Q: What does PET-OMAD-S (machine-learned potential) give for TiNb2Mo3 (No. 123)?
A: The lowest optical-branch frequency at the BZ center (negative for an imaginary mode) is 72.24 cm⁻¹.

Task: estimate the HSE06 result for ordered Ge0.75Sn0.25S0.5Se0.5 (No. 65).
Answer: lowest optical-branch frequency at the BZ center (negative for an imaginary mode) -166.6 cm⁻¹

Q: What does MACE-MPA-0 (machine-learned potential) give for Co2B (No. 140) ((001) plane strained biaxially by -0.8%)?
A: The lowest optical-branch frequency at the BZ center (negative for an imaginary mode) is 142.4 cm⁻¹.

Task: estimate the PBEsol result for NaScO2 (P63/mmc).
Answer: lowest optical-branch frequency at the BZ center (negative for an imaginary mode) 69.05 cm⁻¹, average high-frequency dielectric constant 3.844, mean long-wavelength refractive index 1.961 and linear birefringence (e-ray index minus o-ray index) -0.287

Q: What does r²SCAN give for Mg2HgZn3O6 (P3m1)?
A: The lowest optical-branch frequency at the BZ center (negative for an imaginary mode) is 18.45 cm⁻¹.

Task: estimate the PET-OMat-S (machine-learned potential) result for ordered RbZnAs0.5Sb0.5 (No. 187).
Answer: lowest optical-branch frequency at the BZ center (negative for an imaginary mode) 37.85 cm⁻¹

Task: estimate the rVV10 result for S (No. 154) (uniaxial strain ε = -0.75% along [0001]) (remark: doubtful: it relaxed to a cell whose proportions differ from the given one's by over 8%).
Answer: lowest optical-branch frequency at the BZ center (negative for an imaginary mode) 18.61 cm⁻¹

Task: estimate the MACE-MPA-0 (machine-learned potential) result for Mg6PdIn2 (P-62m).
Answer: lowest optical-branch frequency at the BZ center (negative for an imaginary mode) 47.49 cm⁻¹